Computed values

compound & symmetry & case & method & result \\
\hline
lithium vanadium oxide (Li$_{3}$VO$_{4}$) & P2/c & - & HSE06 & lattice parameter along the a axis 5.003 Å; cell parameter along the b axis 5.810 Å; lattice parameter c 4.883 Å; density 3.358 g cm⁻³; mean NN distance 1.857 Å; interaxial angle β in the conventional cell 108.9 deg \\
Pt6Ni5Al & C2/m & (100) surface, 6.5 Å film & PBEsol+SOC & surface energy γ 1.95 J/m^2 \\
YPtPdIn intermetallic & - & (110) thin film, about 12 Å thick, with Cd for the outermost In & PBEsol & work function φ 3.72 eV \\
RaBiO$_{2}$I (1 0 0) surface & Cmcm & 12.3 Å film & HSE06 & valence band maximum below the vacuum level 5.81 eV \\
Ga3Al2N3P2 & R3m & (11-20) surface, 5.1 Å film & PBEsol & valence band maximum below the vacuum level 5.15 eV \\
lead tin selenide (PbSnSe$_{2}$) & Cmmm & (0 0 1) face, 15.1 Å film & r2SCAN+rVV10 & surface energy γ 0.34 J/m^2 \\
tantalum niobium nitride (TaNbN) & P2$_{1}$/m & (0 1 0) face, 7.7 Å film & TM & work function φ 3.70 eV \\
palladium gallium phosphide (Pd$_{5}$GaP) & P4/mmm & Ga-site Zn (Zn$_{Ga}$), 1 in 4 & r2SCAN+D3(BJ)+SOC & electronic density of states near the Fermi level (within about 0.4 eV) 0.204 states/eV per atom \\